Computed values

amorphous InGaZnO₄ generated with a cooling rate of 3 K/ps, In atom (neighbours O at 2.09, 2.13, 2.15, 2.24, 2.25 and 2.26 Å; nearest metal Ga at 2.89 Å; 2.22 Å from the defect) at an O vacancy (charge +2; the missing O was bonded to 3 In; nearest metals In at 2.2 Å, In at 2.3 Å, In at 2.4 Å, Zn at 2.8 Å and Ga at 3.4 Å) / DFT-r2SCAN (remark: not checked against measurements; a learned potential made the glass; includes a lasting rearrangement of the glass; without the cell's charged background, about 0.2 eV higher per unit of positive charge; with the core hole its sign may differ) / initial-state chemical shift of the In 1s binding energy from its mean in the defect-free film 0.07 eV / defect-induced initial-state shift in the In 1s binding energy of the same atom 0.69 eV